We ran DFT-r2SCAN on YMg5In6 (Immm) and found that its ΔE_f is -0.23 eV per atom.

We ran r2SCAN+rVV10 on NH4BeCl3 (P1) and found that its ΔE_f is -1.04 eV per atom.

When KPb2PuBr8 (P2/m) is calculated with r2SCAN+U, the ΔE_f is -1.51 eV per atom.

We ran DFT-r2SCAN on La3Co3Sn (P6_3/m) and found that its ΔE_f is -0.20 eV per atom.

When Ba3Sn2Sb4 (C2/m) is calculated with r2SCAN+rVV10, the ΔE_f is -0.83 eV per atom.

When SrMg2Ag2 (I4/mmm) is calculated with DFT-r2SCAN, the ΔE_f is -0.22 eV per atom.

We ran DFT-r2SCAN on Zr3Cu2Au (P4mm) and found that its ΔE_f is -0.25 eV per atom.

When RbNaLaBr5 (C2/c) is calculated with r2SCAN+rVV10, the ΔE_f is -2.02 eV per atom.

We ran DFT-r2SCAN on SrAg5Sn7 (Imm2) and found that its ΔE_f is -0.02 eV per atom.

When ThRuH3 (Cmcm) is calculated with DFT-r2SCAN, the ΔE_f is -0.53 eV per atom.

We ran DFT-r2SCAN on Y2Bi2O7 (P21) and found that its ΔE_f is -2.28 eV per atom.

We ran DFT-r2SCAN on Zr3BSe2 (Fddd) and found that its ΔE_f is -1.30 eV per atom.

When CoPa6Br15 (Im-3m) is calculated with r2SCAN+U+rVV10, the ΔE_f is -1.38 eV per atom.

We ran DFT-r2SCAN on Ag2Cr3TaS8 (Pmna) and found that its ΔE_f is -0.89 eV per atom.

We ran DFT-r2SCAN on Y6CO5 (C2/m) and found that its ΔE_f is -2.73 eV per atom.

We ran DFT-r2SCAN on Ag5Zn2Al (Pbam) and found that its ΔE_f is -0.03 eV per atom.